formula  functional  remark  E_form (neutral, Cl₂(g) and Se(s) reservoirs) [eV]
Cl on Se's site in free-standing monolayer WSe2 (2H) under 2% biaxial tension  rev-vdW-DF2  depends on the cell's size; a carrier spreads over the cell; not checked against measurements  1.02